With PBEsol ΔSCF on r2SCAN+rVV10 geometries, we obtain for a surface Co atom (bonded to 7 Si, and to Al of the adsorbate; 0.6 Å below the adsorbate-free surface's top heavy atom) beside reacted AlMe2(OiPr) (split into C4H10AlO (on Co and Si) and CH3 (on Si)) on clean CoSi$_{2}$(111) with the surface stacking sequence Si/Co/Si (adsorbate coverage of 0.91 per nm²) (remark: its lab check passed, but had no case like this; other products may be lower) a binding energy offset of the cobalt 2p3/2 photoemission peak from the substrate's own peak of -0.02 eV.

With PBEsol ΔSCF on r2SCAN+rVV10 geometries, we obtain for a surface Co atom (bonded to H and 9 Co, and to Si of the adsorbate; 0.1 Å above the adsorbate-free surface's top heavy atom) beside reacted SiH(NMe2)3 (split into C6H18N3Si (on Co) and H (on Co)) on clean (0001) surface of cobalt (adsorbate coverage of 1.19 per nm²) (remark: its lab check passed, but had no case like this; other products may be lower; about the mean of a spin-split line) a binding energy offset of the cobalt 2p3/2 photoemission peak from the substrate's own peak of -0.06 eV.